formula, space group, case, method, lattice parameter a [Å], b [Å], lattice parameter c [Å], density [g/cm3], mean nearest-neighbour (NN) spacing [Å]
monoclinic CrTaTe4, P2/m, opposite spins on successive (100) layers, rev-vdW-DF2, 6.392, 3.746, 6.687, 7.709, 2.723